With mBJ, we obtain for Mg3Zn2O5 in I4/mmm a computed E_g (direct) of 5.212 eV.

With DFT (r2SCAN), we obtain for Tl4Au4Se2TeS in Imm2 a computed E_g (direct) of 0.810 eV.

With DD-r2SCANH, we obtain for Mg3Zn2S5 in R-3m a computed E_g (direct) of 3.468 eV.

Calculations on KNa2TlBrCl3 in Pm with hybrid DFT (HSE06) yield a computed E_g (direct) of 4.710 eV.

Calculations on vacancy-ordered double perovskite Rb2TiCl6 in Fm-3m with SG4 yield a computed E_g (direct) of 2.176 eV.

With evGW0@PBEsol, we obtain for orthorhombic calcium metagermanate perovskite (-0.75% biaxial strain parallel to (100)) a computed E_g (direct) of 4.611 eV.

With hybrid DFT (HSE06), we obtain for Cs2Bi2O5 in P1 a computed E_g (direct) of 2.600 eV.

With vdW-DF3-opt2, we obtain for Ca2ScNbO6 in R-3 a computed E_g (direct) of 3.275 eV.